First-principles data

defective monoclinic ZrO2 (P21/c) containing non-charge-compensated O vacancies, 3.12% of O sites (epitaxially matched to polar-phase (001) at -2% in-plane biaxial strain, oriented to minimize its own energy, Zr32O62 cell) was studied in LDA (remark: not checked against measurements), where its shortest pseudocubic lattice parameter equals 4.917 Å, its intermediate-length cell edge in the pseudocubic setting equals 5.108 Å and its max(apc, bpc, cpc) equals 5.305 Å.